Simulation summary

N5 Ta4 (I4/m, tetragonal), C at a vacancy trap on the N sublattice, lowest in energy of the symmetry-distinct N sites, C–Ta coordination number 5
functional: r2SCAN+rVV10 on rescaled r2SCAN geometries
remark: not checked against measurements
binding energy of interstitial carbon to the vacancy excluding ZPE (positive for attraction): 4.57 eV
C–vacancy binding energy (relative to interstitial C, positive for attraction, with r2SCAN ZPE correction): 4.59 eV